Calculated properties

| Compound | Space group | System | Method | Result |
|---|---|---|---|---|
| V4O3F2 | P-3m1 | - | r2SCAN+U+rVV10 | ΔEf -2.38 eV per atom |
| Ni₆U₂O₁₁ | #123 | - | r2SCAN+U | net magnetization 0.00 μB per atom |
| Hg₄SO₄ | #21 | - | r2SCAN | net magnetization 0.00 μB per atom |
| Hg₂In₄Bi₃ | #166 | - | r2SCAN | ΔEf 0.03 eV per atom |
| K₂NaCo(CN)₆ | #225 | spin-paired calculation | r2SCAN+rVV10 | ΔEf -0.15 eV per atom |
| K₂Cu₂HfS₄ | #132 | - | PBE | ρ 3.98 g/cm3; energy relative to competing phases 42 meV atom⁻¹; cohesive energy 4.12 eV per atom |
| CsZnAlSe3 | Pm | - | r2SCAN | ΔEf -1.12 eV per atom |
| YbTaO4 | P2/c | - | r2SCAN | modulus of elasticity in shear 76 GPa; Young's modulus E 195 GPa |
| CuS2 | P-421m | - | PBE | net magnetization 0.00 μB per atom |
| Na2LiBN2 | P42/mnm | - | PBE | net magnetization 0.00 μB per atom |
| ZrMnFe | #164 | - | r2SCAN | average volume per atom 15.5 A^3/atom |
| WSeBr3 | C2/m | - | r2SCAN+rVV10 | average volume per atom 26.8 A^3/atom |
| Gd3CBr3 | I4132 | - | r2SCAN+rVV10 | spin polarisation of the current along its most favourable direction 60 %; largest altermagnetic splitting between spin-up and spin-down bands 0.36 eV; average AM spin splitting 0.060 eV; E(lowest non-altermagnetic order) − E(lowest altermagnetic order) 4.7 meV per magnetic atom |
| Y₃RhAl₅ | #189 | - | r2SCAN | ρ 4.54 g/cm3; energy relative to competing phases 1 meV atom⁻¹; cohesive energy 4.69 eV per atom; density of states at the Fermi energy 0.35 per eV per atom |
| TlBa₂CoO₅ | #123 | - | r2SCAN | ΔEf -1.83 eV per atom |
| LaBiCu2Se4 | P3m1 | - | r2SCAN | computed minimum vertical gap between the valence and conduction bands 0.40 eV |